- unsupported (110) nanosheet comprising 8 cationic layers of orthorhombic Pca21-HfO2, uncapped slab with 1×2 periodicity, polar axis ∥ c: r2SCAN+rVV10 (remark: not checked against measurements) mean QTAIM charge of the cations in cation plane 1 from the surface (top and bottom averaged) 2.57 e, mean QTAIM charge of the cations in cation plane 2 from the surface (top and bottom averaged) 2.65 e, mean QTAIM charge of the cations in cation plane 3 from the surface (top and bottom averaged) 2.66 e, mean QTAIM charge of the cations in cation plane 4 from the surface (top and bottom averaged) 2.66 e
- slab model of the tetragonal ZrO2 (001) surface (P42/nmc, free-standing, 2 cation layers), 2 O removed from each face of the 26 Å² slab cell with 2 F added for each one, indexed using cell edges of 3.6, 3.6 and 5.2 Å: r2SCAN+rVV10 (remark: not checked against measurements; the film left that phase as it relaxed, and what it became depends on the search) mean QTAIM charge of the cations in cation plane 1 from the surface (top and bottom averaged) 2.80 e